First-principles data

Formula & Symmetry & System & Theory & net magnetic moment μ [Bohr magnetons per atom] \\
\hline
Fe2Si & P-3m1 & +1.6% strain along [0001], no Poisson relaxation & HSE12 & 1.59 \\
FeAu & R-3m & - & r2SCAN+SOC & 1.53 \\